compound  space group  case  method  remark  result
intermetallic V5GaAl2(100)  I4/mmm  5.5 Å thick layer  HISS  doubtful: it includes the strain energy of another functional's geometry  surface energy σ 2.3 J m⁻²
intermetallic MgZrZn2(110)  Fm-3m  6.9 Å thick layer  GAM  -  work function 4.3 eV
scandium zirconium silicide ScZrSi  P4/nmm  (100) surface, 8.0 Å thick layer  r²SCAN  -  computed energy gap 0.0 eV
palladium bismuth antimonide Pd3Bi3Sb  R-3  substitutional arsenic impurity at the bismuth site (As_Bi), 1-in-12 replacement  GGA-PBEsol  -  unit cell dimension c 16.59 Å; average bond length at the dopant site (5 nearest neighbors) 2.573 Å; relative change in volume per atom -1.534 %